C (Fd-3m), S on C's site next to Si on C's site, charge -1, spin 1/2, about Cs symmetry, nucleus: C with 4 C at 1.53 to 1.55 Å, 2.36 Å from the atom with the most spin, mean of 2 alike / HSE / A(¹³C) principal value (smallest in magnitude): 24.7 MHz / principal ¹³C hyperfine coupling constant of intermediate magnitude: 24.9 MHz / largest-magnitude principal value of the ¹³C hyperfine tensor: 28.4 MHz / core-polarization correction to the ¹³C Fermi-contact hyperfine coupling: -0.29 MHz
3C-SiC (F-43m), P on the Si site adjacent to a Si vacancy, 3C polytype, charge 0, spin 3/2, about Cs symmetry, nucleus: C with 1 P at 1.75 Å and 2 Si at 1.86 Å, 3.4 Å from the atom with the most spin / HSE / A(¹³C) principal value (smallest in magnitude): 33.2 MHz / principal ¹³C hyperfine coupling constant of intermediate magnitude: 33.5 MHz / largest-magnitude principal value of the ¹³C hyperfine tensor: 68.2 MHz / core-polarization correction to the ¹³C Fermi-contact hyperfine coupling: -13.1 MHz